Computed values

With r2SCAN, we obtain for a neutral tantalum vacancy defect (Vac_Ta) (11-fold site) in a sheet of Ta2Te3 (periodic cell with 30 atoms) (remark: doubtful) a WF of 4.68 eV.

Calculations on the Hf2CoSn (100) surface [P21/m] (10.9 Å slab) with PBEsol yield a WF of 4.29 eV.

Calculations on a slab cut parallel to the (100) plane of AgNiO2 (≈10-Å-thick layer, indices in the ordered crystal's lattice basis) with LDA yield a WF of 5.72 eV.

With r2SCAN, we obtain for the VMo2 (001) surface [C2/m] (17.4 Å slab) a WF of 4.60 eV.

With rVV10, we obtain for a 2D form of Zr4Se3Te5 [Pm] (number of layers: 1) a WF of 4.97 eV.

Calculations on the (100) surface of Ce2Pd2Pb [P4/mbm] (11.7 Å film) with r2SCAN yield a WF of 2.79 eV.

Calculations on the (001) surface of Pd4Cu5 [Immm] (10.6 Å film) with TASK yield a WF of 4.44 eV.

With HISS, we obtain for the (100) surface of Sr4Sb2N [I4/mmm] (10.0 Å film) a WF of 3.95 eV.

With r2SCAN+D3(BJ)-ATM+SOC, we obtain for the Sc6IrAs2 (10-10) surface [P-62m] (12.6 Å slab) a WF of 3.09 eV.

Calculations on the MnRh6Al5 (010) surface [Cmmm] (6.3 Å slab) with LDA yield a WF of 4.90 eV.

Calculations on the MoRh2 (100) surface [Pnma] (9.4 Å slab) with r2SCAN+D3(BJ) yield a WF of 4.67 eV.

Calculations on the Sc4ZrAg (101) surface [P4/mmm] (9.3 Å slab) with r2SCAN yield a WF of 3.25 eV.

With HSE12, we obtain for the V3Mo3Al (100) surface [P-1] (10.2 Å slab) a WF of 4.36 eV.

Calculations on the (10-10) surface of Mg2Ag3In [P-3m1] (4.1 Å film) with vdW-DF-cx yield a WF of 3.35 eV.

With r2SCAN, we obtain for the Rh2Pt7 (10-10) surface [P-31m] (12.4 Å slab) a WF of 5.05 eV.

Calculations on the (110) surface of TaSe4 [P4/mcc] (16.7 Å film) with PBEsol yield a WF of 4.00 eV.